{"compound": "WNi4", "space_group": "I4/m", "method": "PBEsol", "remark": "not checked against measurements", "SF, summed over both spins [Å⁻²]": 25.8, "average Fermi velocity [×10⁵ m/s]": 2.55, "N(EF) [states/(eV atom)]": 0.955}